DFT results

r²SCAN+U run on Cs2F12MgV3 (C2/m) finished: volume = 15.8 Å³/atom
DFT (r2SCAN) run on Co3Ge2Mn (P-3m1) finished: calculated band gap = 0.00 eV
DFT (r2SCAN) run on BaO8SeV2 (Pnma) finished: hole mass (along a) = 6.3 m_e, hole mass (along b) = 9.3 m_e, hole mass (along c) = 29 m_e
r²SCAN+U run on Br6CeFr2Na (Fm-3m) finished: highest NQR line (Br) = 22.2 MHz